First-principles data

PBE predicts that TaNb2C3 (Immm) has a density of states within about 0.2 eV of the Fermi level of 0.340 states/eV per atom.